With PW91, we obtain for HfTi2NbN4 (P2/m, no. 10) (at 12 GPa) an average DOS within approximately ±0.2 eV of the Fermi level of 0.409 states/eV per atom.